r2SCAN meta-GGA predicts that BaScTi5O3N5 (space group I4/mmm) has an atomic volume of 11.4 Å³ per atom. r2SCAN+rVV10 predicts that the (10-11) surface of SF6 (space group P-3m1) has a surface formation energy of 0.11 J/m^2. r2SCAN meta-GGA predicts that Nb2SnB2 (space group Immm) has a bulk modulus of 156 GPa. r2SCAN+rVV10 gives TlPr4Te3 (space group I4/mmm) a volumetric mass density of 7.29 g cm⁻³, a signed distance to the hull of all other phases (positive above) of -12 meV/atom and an electronic density of states at the Fermi level N(E_F) of 0.32 per eV per atom. HSE06 hybrid DFT gives KNbTe2 (space group R3m) a theoretical minimum direct energy gap of 1.05 eV and a theoretical energy gap including spin-orbit interaction of 0.88 eV. r2SCAN meta-GGA gives the (11-23) surface of Ta4PtZn2 (space group P6222) a surface formation energy of 2.43 J/m^2. r2SCAN meta-GGA gives ZnAl2SiP4 (space group I-42m) an E_f of -0.57 eV/atom. r2SCAN+rVV10 predicts that Co3CuGa4 (space group P4/mmm) has an atomic volume of 11.9 Å³ per atom. r2SCAN meta-GGA gives CuMg16Hg16S32 (space group P2) (without spin polarization) an E_f of -0.89 eV/atom. r2SCAN meta-GGA gives Ca3CdF8 (space group Pm-3m) a theoretical bandgap of 5.87 eV. r2SCAN+D4 predicts that 1T-GeTe2 (space group P-3m1) has a shear elastic modulus of 9 GPa and an E-modulus of 24 GPa. r2SCAN+rVV10 predicts that TiNiAl2 (space group Cmcm) (remark: the magnetic order is undecided) has a net spin moment of 0.00 Bohr magnetons per atom. band alignment (HSE06, as a correction to r2SCAN) predicts that the (001) surface of NdThGeTaO8 (space group I-4) (against: SiC) (remark: 4f levels left out) has a CBO with respect to cubic SiC (HSE06) of 2.14 eV, a HSE06 valence band offset (hole barrier) from cubic SiC of 1.53 eV and a HSE06 limiting barrier height for carriers from cubic SiC at the most stable facet of 1.53 eV. HSE06 hybrid DFT gives ZnGa2SiN4 (space group Pmn2_1) a theoretical bandgap of 4.11 eV. r2SCAN meta-GGA predicts that MgSe (space group Cmc21) has a volumetric mass density of 3.35 g cm⁻³, a signed distance to the hull of all other phases (positive above) of 38 meV/atom and a crystal binding energy relative to isolated atoms of 3.55 eV/atom. When MgSe (phase not stated) is measured, the density is 4.21 g/cm³ and the cohesive energy is 662 kJ/mol (heats of formation). r2SCAN+rVV10 predicts that the (116) surface of BaMn2Sb2 (space group I4/mmm) has a surface formation energy of 0.75 J/m^2.